DFT results

In3Ag2Co2Sb3 in #156, at 4 GPa by HSE12s -> density of states within about 0.2 eV of the Fermi level 0.337 states/eV per atom
Ag9Cu in #12, +1% uniaxial strain along [001] by DFT-r2SCAN -> density of states within about 0.2 eV of the Fermi level 0.239 states/eV per atom, energy relative to the unstrained cell 0.396 meV/atom, uniaxial stress, positive in tension 0.694 GPa
LaPtAlO6 in P312 by OFR2 -> volume 12.8 Å³/atom
Co6InSb in #123 by DFT-PBEsol -> volume 12.4 Å³/atom
InTlBr6 in #148 by DFT (LDA) (remark: doubtful: it includes the strain energy of another functional's geometry) -> energy of formation -0.90 eV/atom
ordered InCuHfSe2.5S0.5 in #6, +3% uniaxial strain along [100] by DFT-r2SCAN -> lattice constant a 8.999 Å, lattice constant b 3.794 Å, lattice constant c 9.184 Å, density 6.479 g/cm³, mean distance to the nearest neighbour 2.608 Å, shortest distance from Cu to its first shell of neighbours 2.283 Å
Hf4BO3 in #221, on the lattice of Hf4BN3 by SevenNet-0 (machine-learned potential) -> shear modulus (Hill average) 71.05 GPa, Young's modulus (Hill average) 195.8 GPa, elastic constant C11 465.9 GPa, elastic constant C12 168.9 GPa, elastic constant C44 41.22 GPa, Poisson's ratio (Hill average) 0.378
ZrNbW in Imma, on the lattice of ZrVW by DFT-r2SCAN -> computed band gap 0.00 eV
Rb4CuAu3O8 in #8, at 0.5 GPa by DFT-PBEsol (remark: doubtful) -> hole mass (harmonic mean over directions) 2.124 m_e
ZrNbC2 in #123 by MACE-MPA-0 (machine-learned potential) -> volume 12.2 Å³/atom
Sr2Cr2O5 in #47, spins ferromagnetic by optB86b-vdW (remark: doubtful: it includes the strain energy of another functional's geometry) -> energy of formation -2.52 eV/atom
Ba2CuAg3O4 in #12, +2.4% biaxial strain in the (001) plane by DFT-r2SCAN -> lattice constant a 12.20 Å, lattice constant b 6.070 Å, lattice constant c 5.705 Å, density 6.530 g/cm³, mean distance to the nearest neighbour 2.111 Å, shortest distance from Ba to its first shell of neighbours 2.588 Å
InSiTe3, two-dimensional crystal by DFT (LDA) -> ionization energy 5.36 eV
SrBiFeNbO6 in #146 by DFT-PBEsol -> lowest optical phonon at the zone centre (negative if imaginary) 94.88 cm⁻¹
VRe in Imma by RPA@r²SCAN -> energy of formation -0.34 eV/atom
Li3SbO4 in #12 by DFT-r2SCAN -> mean electron mass 0.47 m_e
Cu2CdSiS2Se2 in #5 by DFT-r2SCAN -> hole mass (harmonic mean over directions) 0.457 m_e
AlB2-type TaB2 in P6/mmm, +3.6% uniaxial strain along [11-20], other dimensions held by PET-MAD-S 1.6 (machine-learned potential) -> lowest optical phonon at the zone centre (negative if imaginary) 375.9 cm⁻¹
Ru2Sn3Pb in #42 by DFT-PBEsol -> lowest optical phonon at the zone centre (negative if imaginary) 70.22 cm⁻¹
Sr3SnTe4 in #25 by PET-OMat-S (machine-learned potential) -> energy of formation -1.37 eV/atom
EuMg5 in #191 by DFT-PBEsol -> lattice constant a 6.044 Å, lattice constant c 4.984 Å, density 2.881 g/cm³, mean distance to the nearest neighbour 3.107 Å, shortest distance from Mg to another atom 3.022 Å; vs observed: EuMg5 (P63/mmc): density = 2.7 g/cm³ (X-ray density, X-ray diffraction)
In2BiP in #115 by DFT-r2SCAN -> shear modulus (Hill average) 21.68 GPa, Young's modulus (Hill average) 56.59 GPa, elastic constant C11 82.89 GPa, elastic constant C12 24.46 GPa, elastic constant C13 37.53 GPa, elastic constant C33 71.02 GPa
Sn2GeSe6, two-dimensional crystal, +1% biaxial strain in its plane by PBEsol+D3(BJ) -> energy relative to the unstrained cell 2.103 meV/atom, mean in-plane stress, positive in tension 0.875 N/m
ordered MgSe0.5S0.5 in #115, -1% uniaxial strain along [100] by DFT-PBEsol (remark: doubtful) -> hole mass (harmonic mean over directions) 0.603 m_e